DFT results

orthorhombic Eu₃AsSe₂ (Immm, #71) by HSE06 => computed VBM–CBM gap 0.0 eV
cupric molybdate-III by HSE06 => computed VBM–CBM gap 3.4 eV
tetragonal HfPdAs₂ (P4/nmm, #129) by HSE06 => computed VBM–CBM gap 0.0 eV
triclinic C₁₀H₁₆O₄S₂ (P1̄, #2) by HSE06 => computed VBM–CBM gap 4.8 eV
LiVH4P4O14 (P-1) by r2SCAN+U+rVV10 => computed VBM–CBM gap 1.9 eV
orthorhombic Tl₂CuCdBr₅ (Cmc2₁, #36) by r2SCAN+rVV10 => computed VBM–CBM gap 1.6 eV
orthorhombic MgIrIn₂ (Cmcm, #63) by r²SCAN => computed VBM–CBM gap 0.0 eV
PuZnPN (R-3m) by HSE06 => computed VBM–CBM gap 0.0 eV
monoclinic monobasic potassium phosphate (Cc, #9) by HSE06 => computed VBM–CBM gap 7.2 eV [lab value: KH2PO4 (I-42d): band gap = 6.95 eV (298 K)]
orthorhombic ZrTaCo (Fmmm, #69) by r²SCAN => computed VBM–CBM gap 0.0 eV
tetragonal Pd₆BiSb (P4/mmm, #123) by r²SCAN => computed VBM–CBM gap 0.0 eV
Zr2TiNi4P4 (Pm) by HSE06 => computed VBM–CBM gap 0.0 eV